- triclinic C2H5KN3O4PS (space group P-1, no. 2): r2SCAN + spin-orbit coupling valence-band spin splitting Δ_v 0.00 meV, valence-band spin-splitting coefficient α 0.00 eV Å, spin splitting of the conduction band 0.00 meV, conduction-band spin-splitting coefficient α 0.00 eV Å
- monoclinic scandium metaphosphate (space group Cc, no. 9): r2SCAN + spin-orbit coupling valence-band spin splitting Δ_v 0.00 meV, spin splitting of the conduction band 0.00 meV
- LiAgMgF4 (space group Imma): r2SCAN + spin-orbit coupling valence-band spin splitting Δ_v 0.00 meV, valence-band spin-splitting coefficient α 0.00 eV Å, spin splitting of the conduction band 0.00 meV, conduction-band spin-splitting coefficient α 0.00 eV Å
- triclinic TiNbSbO6 (space group P-1, no. 2): r2SCAN + spin-orbit coupling valence-band spin splitting Δ_v 0.00 meV, valence-band spin-splitting coefficient α 0.00 eV Å, spin splitting of the conduction band 0.00 meV, conduction-band spin-splitting coefficient α 0.00 eV Å
- RbV2O6H (space group C2/c): r2SCAN + spin-orbit coupling valence-band spin splitting Δ_v 0.00 meV, valence-band spin-splitting coefficient α 0.00 eV Å, spin splitting of the conduction band 0.00 meV, conduction-band spin-splitting coefficient α 0.00 eV Å
- orthorhombic FrMgInF6 (space group Imma, no. 74): r2SCAN + spin-orbit coupling valence-band spin splitting Δ_v 0.00 meV, valence-band spin-splitting coefficient α 0.00 eV Å, spin splitting of the conduction band 0.00 meV, conduction-band spin-splitting coefficient α 0.00 eV Å
- Cs2SeI4 (space group I4/mmm): r2SCAN + spin-orbit coupling valence-band spin splitting Δ_v 0.00 meV, valence-band spin-splitting coefficient α 0.00 eV Å, spin splitting of the conduction band 0.00 meV, conduction-band spin-splitting coefficient α 0.00 eV Å
- Rb5Zr2F13 (space group C2/m): r2SCAN + spin-orbit coupling valence-band spin splitting Δ_v 0.00 meV, valence-band spin-splitting coefficient α 0.00 eV Å, spin splitting of the conduction band 0.00 meV, conduction-band spin-splitting coefficient α 0.00 eV Å
- triclinic C20H16N2O (space group P-1, no. 2): r2SCAN + spin-orbit coupling valence-band spin splitting Δ_v 0.00 meV, valence-band spin-splitting coefficient α 0.00 eV Å, spin splitting of the conduction band 0.00 meV, conduction-band spin-splitting coefficient α 0.00 eV Å
- monoclinic KCuTiBr6 (space group C2, no. 5): r2SCAN + spin-orbit coupling valence-band spin splitting Δ_v 11 meV, spin splitting of the conduction band 4 meV
- CsRe3S4Br2 (space group P21/c): r2SCAN + spin-orbit coupling valence-band spin splitting Δ_v 0.00 meV, valence-band spin-splitting coefficient α 0.00 eV Å, spin splitting of the conduction band 0.00 meV, conduction-band spin-splitting coefficient α 0.00 eV Å
- Ba2Hf3O8 (space group C2/m): r2SCAN + spin-orbit coupling valence-band spin splitting Δ_v 0.00 meV, valence-band spin-splitting coefficient α 0.00 eV Å, spin splitting of the conduction band 0.00 meV, conduction-band spin-splitting coefficient α 0.00 eV Å
- hexagonal Ga6(BO3)5F3 (space group P63/m, no. 176): r2SCAN + spin-orbit coupling valence-band spin splitting Δ_v 0.00 meV, valence-band spin-splitting coefficient α 0.00 eV Å, spin splitting of the conduction band 0.00 meV, conduction-band spin-splitting coefficient α 0.00 eV Å
- hexagonal ordered Ba0.25Ca0.75Se (space group P63/mmc, no. 194): r2SCAN + spin-orbit coupling valence-band spin splitting Δ_v 0.00 meV, valence-band spin-splitting coefficient α 0.00 eV Å, spin splitting of the conduction band 0.00 meV, conduction-band spin-splitting coefficient α 0.00 eV Å
- monoclinic Rb2BaNb2O7 (space group C2/m, no. 12): r2SCAN + spin-orbit coupling valence-band spin splitting Δ_v 0.00 meV, valence-band spin-splitting coefficient α 0.00 eV Å, spin splitting of the conduction band 0.00 meV, conduction-band spin-splitting coefficient α 0.00 eV Å
- CsSc(SeO3)2 (space group Pnma): r2SCAN + spin-orbit coupling valence-band spin splitting Δ_v 0.00 meV, valence-band spin-splitting coefficient α 0.00 eV Å, spin splitting of the conduction band 0.00 meV, conduction-band spin-splitting coefficient α 0.00 eV Å